tungsten titanium selenide WTiSe4 [P-6m2, no. 187]; r2SCAN meta-GGA; density of states N(E) averaged over approximately E_F ± 0.2 eV 0.230 states/eV per atom
indium gallium aluminum antimonide In2GaAlSb4 [R3m, no. 160]; AM05 (remark: doubtful: it includes the strain energy of another functional's geometry); heat of formation -0.1 eV atom⁻¹
β-trisilicon tetranitride, +1.5% [0001] uniaxial strain; PBE+D3; m_h* (harmonic average over directions) 0.967 m_e
In3GaSe3S [P3m1, no. 156], external pressure of 4 GPa; PBE+D3(BJ); electron band mass 0.09 m_e
Ge3Si7 [R3m, no. 160], (010)-plane biaxial strain: +1.6%, cell clamped out of plane; GFN1-xTB (tight binding) (remark: doubtful); electron band mass 0.36 m_e
yttrium oxyorthogermanate [C2/c, no. 15], -2.4% isotropic strain within the (100) plane; DFT (PBEsol); strain energy per atom 6.444 meV atom⁻¹; direction-averaged in-plane stress σ_ip (positive for tension) -2.981 GPa
Cu2GaAlO4 [P-3m1]; DFT (PBEsol); lowest zone-centre optic mode frequency (negative when imaginary) 60.93 cm^-1
Ti-W-Al compound TiWAl6 [P4/mmm, no. 123]; DFT (PBEsol); K_0 132 GPa